| crystal | space group | functional | result |
|---|---|---|---|
| CoMoSi | P4/nmm | HSE06 | volume 12.3 Å³/atom |
| Ta4VC4 | I4/m | r²SCAN | density of states within about 0.2 eV of the Fermi level 0.378 states/eV per atom |
| Co7Fe2 | P-62m | r²SCAN | density 8.754 g/cm³; mean distance to the nearest neighbour 2.396 Å; lattice constant a 6.910 Å; lattice constant c 2.405 Å; mean distance from the Co site to its first shell of neighbours 2.516 Å |
| V3Te | I-42m | r²SCAN+D3(BJ)-ATM | energy of formation 0.01 eV/atom |